Simulation summary

single gas-phase pair of neutral Mg and Te atoms, lowest electronic state found, spin-unrestricted by scalar-relativistic r2SCAN (remark: the basis may hold a barely bound electron too tightly) => total spin squared ⟨S²⟩ at an interatomic distance of 0.4 Å 2.01
wurtzite InN (P63mc), Y on In's site, with the pure elements as reservoirs by r2SCAN with HSE06 band edges (remark: an unsure finite-size correction; not checked against measurements) => formation energy with the Fermi level at midgap -3.10 eV, most stable charge state with the Fermi level at midgap 0.00 e
bare (110) face of tungsten, reaction Mo(PhEt)2 → C16H19Mo* + H* (by C-H scission; Mo(PhEt)2 = bis(ethylbenzene)molybdenum) at a full inhibitor layer of (dimethylamino)trimethylsilane (bound by SiMe3(NMe2) → SiC5H14N* + ½ H2; 2.0 per nm²), 1.48 nm² cell, gas at 10 Pa by transition-state theory on optB88-vdW//r2SCAN+rVV10 (remark: not checked against measurements; a structure isn't fully relaxed; an unconfirmed saddle; assumes that the H is carried off; other bonds change too; the inhibitors move aside, over an unknown barrier; with estimated vibrations) => log10 of the net turnover frequency in s⁻¹ at 150 °C, neglecting competing reactions -13.2, log10 of the net turnover frequency in s⁻¹ at 250 °C, neglecting competing reactions -11.3, log10 of the net turnover frequency in s⁻¹ at 350 °C, neglecting competing reactions -9.9
β-Si$_3$N$_4$(0001) with 6.0 OH/nm² and 6.0 NH/nm², reaction Mo(MeCp)(CO)2(NO) → Mo(MeCp)(CO)(NO)* + CO (Mo(MeCp)(CO)2(NO) = dicarbonyl(methylcyclopentadienyl)(nitrosyl)molybdenum), 1.50 nm² cell, gas at 10 Pa by transition-state theory on optB88-vdW//r2SCAN+rVV10 (remark: r2SCAN+rVV10 missed its lab check on sticking probabilities; a lower path may exist; the slab has a lower form; with estimated vibrations) => log10 of the net turnover frequency in s⁻¹ at 150 °C, neglecting competing reactions -9.7, log10 of the net turnover frequency in s⁻¹ at 250 °C, neglecting competing reactions -8.1, log10 of the net turnover frequency in s⁻¹ at 350 °C, neglecting competing reactions -7.0, log10 of the net turnover frequency in s⁻¹ at 450 °C, neglecting competing reactions -6.2
a free-standing (100) film of 6 cation layers cut from monoclinic (P21/c) ZrO2, with 2 × (O added as a peroxide) on each face per 28 Å² cell by r2SCAN+rVV10 (remark: not checked against measurements; the k-mesh can miss a band edge) => VBM depth below the mean vacuum level of the two faces 7.92 eV, mean of the top- and bottom-surface EAs 4.85 eV, calculated band gap (counting any surface states) 3.07 eV
monoclinic hafnium(IV) oxide, Se$_\text{O}$, on the O site with 3 Hf neighbours at a mean 2.08 Å, net spin 1 μB at charge +3 and 0 μB at charge +2 by r2SCAN meta-GGA (remark: it has rearranged away from the named sites; one charge is never the lowest (negative U)) => generalised configuration coordinate offset ΔQ between the +3 and +2 charge states 3.31 amu^½ Å, peak atomic displacement for the +3/+2 charge-state pair 0.21 angstrom
gaseous Rh(MeCp)(CO), name: carbonyl(methylcyclopentadienyl)rhodium by ωB97X-D3(BJ) (remark: a ground state's spin is unsure) => net Hirshfeld charge on the Rh atom 0.21 e, net Hirshfeld charge on the C₅H₄Me ligand -0.08 e, net Hirshfeld charge on coordinated CO -0.13 e
Al (aluminium) (Fm$\bar{3}$m), brittle cleavage along a (111) sheet of Ir solutes occupying Al lattice sites, 3.63 Ir per nm² or 1 per 4 primitive cells of the plane, neutral cell, cut between atomic planes 2.30 Å apart by r2SCAN meta-GGA => cohesive stress at a rigid separation of 2.2 Å 2.72 GPa
SiC (P63mc), 4H polytype, in shear on (10-10) along [-12-10], other stresses relaxed by r2SCAN meta-GGA => shear-induced dilatation at 1.4% shear strain 0.0 %, shear-induced dilatation at 3.5% shear strain 0.0 %, shear-induced dilatation at 7% shear strain 0.0 %, shear-induced dilatation at 10.5% shear strain 0.0 %, shear-induced dilatation at 14% shear strain 0.0 %, shear-induced dilatation at 17.5% shear strain -0.1 %
third transition state in the aqueous cleavage of the Si-Sb bond of SiH2(OH)-SbH2 (a cluster model of antimony-doped silicon) by F⁻, 3 further explicit waters, etchant at 1 mol/L, associative path; at this point: H transfer by B3LYP-D4/C-PCM => r(Si–Sb_leaving) 4.335 angstrom, imaginary frequency (absolute value) 1245 cm⁻¹
F-doped amorphous In-Zn-O (one F_O, In:Zn = 1:3) by DD-PBE0 (remark: a learned potential made the glass; not checked against measurements; the sites that gave a value needn't be typical) => std. dev. of ΔE$_r$ among sites (O vacancy filling, reactant ½F$_2$, charge state 0 to +1, Fermi level at the CB minimum) 0.35 eV, std. dev. of ΔE$_r$ among sites (O vacancy filling, reactant ½F$_2$, charge state +2 to +1, Fermi level at the CB minimum) 0.41 eV
a-InGaZnO (In:Ga:Zn = 5:1:3), In atom (with a share of the trapped electrons; neighbours O at 2.09, 2.11 and 2.19 Å; nearest metal In at 2.81 Å; 3.85 Å from the defect) at interstitial H (charge -1; as a hydroxyl; nearest metals Zn at 2.4 Å, Ga at 2.5 Å, In at 2.6 Å, In at 2.7 Å and In at 2.8 Å) by r2SCAN meta-GGA (remark: a learned potential made the glass; metals trap two of the electrons, and in HSE06 such forms are almost never as stable as charge +1) => increase in s-electron count within the atomic sphere relative to the same atom without the defect 0.17